Simulation summary

Cs2LiYF6 (Fm-3m)
functional: r2SCAN meta-GGA
VB1–VB2 splitting: 0.00 eV

K<sub>3</sub>O<sub>4</sub>Ta (I-42m, tetragonal)
functional: r2SCAN meta-GGA
VB1–VB2 splitting: 0.00 eV

CaF<sub>4</sub>Tl<sub>2</sub> (I4/mmm, tetragonal)
functional: r2SCAN meta-GGA
VB1–VB2 splitting: 0.00 eV

SrHCl3 (P21/c)
functional: r2SCAN meta-GGA
VB1–VB2 splitting: 0.00 eV

CaBiGaO5 (C2/c)
functional: r2SCAN meta-GGA
VB1–VB2 splitting: 0.13 eV

SnH<sub>6</sub>C<sub>2</sub>OSF<sub>2</sub> (P-1, triclinic)
functional: r2SCAN+rVV10
VB1–VB2 splitting: 0.11 eV

Li1 Ni1 Pa1 Se3 (P2_1/m, No. 11)
functional: r2SCAN meta-GGA
VB1–VB2 splitting: 0.03 eV

C<sub>11</sub>H<sub>13</sub>N<sub>2</sub>O<sub>2</sub>PS (P-1, triclinic)
functional: r2SCAN+rVV10
VB1–VB2 splitting: 0.00 eV

IMgNZn (Pnma, orthorhombic)
functional: r2SCAN meta-GGA
VB1–VB2 splitting: 0.00 eV

C<sub>3</sub>H<sub>5</sub>N<sub>13</sub>O<sub>2</sub> (C2/c, monoclinic)
functional: r2SCAN+rVV10
VB1–VB2 splitting: 0.02 eV

Au(NO<sub>2</sub>)(NO<sub>3</sub>)<sub>4</sub> (nitronium tetranitratoaurate) (P2<sub>1</sub>/c, monoclinic)
functional: r2SCAN+rVV10
VB1–VB2 splitting: 0.00 eV

AsO<sub>4</sub>TlZn (P2<sub>1</sub>, monoclinic)
functional: r2SCAN meta-GGA
VB1–VB2 splitting: 0.00 eV